Compound  Space group  Case  Method  Energy of formation [eV]
Y8CSe3S4  R-3m  neutral C-on-S antisite (site 2 of 2), relative to the pure elements, supercell of 32 atoms  GGA-PBEsol  2.8